Simulation summary

Cs$_2$CdS$_2$O$_6$ (R-3m, #166), at 6 GPa by PBEsol -> volume change -10.89 %
W3VS8 (Pmm2), +1.2% shear strain between [001] and [100] by PBE+D3(BJ) -> ⟨d$_{NN}$⟩ 2.377 Å, distance from vanadium to the closest atom in its first coordination shell 2.337 Å, longest center-to-vertex distance in the V coordination polyhedron 2.363 Å
Td-WSe$_2$ by PBE+D3(BJ) -> density 9.258 g/cm^3, ⟨d$_{NN}$⟩ 2.548 Å, unit-cell parameter a 3.288 Å, b-axis length 5.909 Å, lattice parameter c 12.62 Å, mean distance between the selenium site and the 3 closest atoms 2.572 Å [observed: WSe2 (hexagonal, P63/mmc): density = 9 g/cm³]
PbMn$_4$SeTe$_4$ (R3m, #160) by r2SCAN -> net spin moment 2.00 μ_B/atom
LiCuB$_2$C$_2$ (Imm2, #44), +1.6% uniaxial strain along [001], other dimensions held by PBEsol -> energy relative to the unstrained structure 3.264 meV atom⁻¹, tension-positive uniaxial stress 8.364 GPa
Au-Cu-In compound AuCu$_3$In$_4$ (P3m1, #156) by MACE-MPA-0 (machine-learned potential) -> ΔE$_f$ 0.11 eV per atom
In$_2$TeSe, atomically thin sheet by LDA (remark: doubtful) -> EA 4.59 eV
TiSnSi$_2$O$_8$ (P3, #143), at 3 GPa by PBEsol -> calculated smallest direct gap 3.715 eV